First-principles data

Formula, Symmetry, System, Method, Remark, Result
Ag2S, "Cmcm, orthorhombic", "(100) facet, 9.2 Å thick layer", PBE, -, mean distance to the nearest neighbour 2.422 Å; distance between the film's outermost nuclei 7.863 Å; shortest distance between two atoms 2.376 Å
CaF2, -, "thin (111)-oriented layer, film thickness ~13 Å", PBE, -, electron affinity 1.4 eV
GeSi2N4, "R3m, rhombohedral", "carbon substituting for nitrogen (CN) (site 4 of 4), substitution level 1/16", mBJ, -, calculated widest gap near the Fermi level 2.188 eV; calculated gap between filled and empty levels 0.000 eV
VReSi4, "C2/m, monoclinic", -, r2SCAN, -, density of states within about 0.2 eV of the Fermi level 0.126 states/eV per atom
SnGeBi4Te8, C2/m, -, rev-vdW-DF2, -, mean electron effective mass 0.12 m_e
GeSi2O6, C2, "neutral Ge vacancy, 36-atom cell", PBEsol, -, mean outward shift of the defect site's first shell of neighbours -0.150 Å; largest shift of a host atom 0.323 Å
ordered Sn0.2Si0.3Ge0.5, "C2, monoclinic", "carbon substituting for germanium (CGe) (site 2 of 3), 10% C-doped", HSEsol, -, calculated widest gap near the Fermi level 0.662 eV; calculated gap between filled and empty levels 0.662 eV
Mg7CdS4Te2Se2, Pm, -, PET-MAD-S 1.6+D3(BJ) (machine-learned potential), -, transverse speed of sound in a polycrystal 2.310 km/s; elastic Debye temperature 261.0 K
SrTe2, "Pa-3, cubic", "(001) facet, 7.9 Å thick layer", HSE06@PBE, -, electron affinity 3.3 eV
PtPdSi2, P21/m, "(010) surface, 7.1 Å film", rev-vdW-DF2, doubtful: it includes the strain energy of another functional's geometry, surface energy 1.7 J/m2
FeB-type HfSi, -, "(100) facet, 17.1 Å thick layer", r2SCAN, -, mean distance to the nearest neighbour 2.557 Å; distance between the film's outermost nuclei 15.50 Å; shortest distance between two atoms 2.420 Å
Cd4S3Te, R-3m, -, PBEsol, -, volume 21 Å³/atom